Within DFT-HSE06, the (S_O–Nᵢ) defect complex in baddeleyite-type hafnium(IV) oxide (remark: S_O–N_i(+3) can rearrange into a lower defect; S_O–N_i can rearrange into a lower defect; a level of S_O–N_i may be missing) is found to have a net spin moment (charge +3) of 0 μB.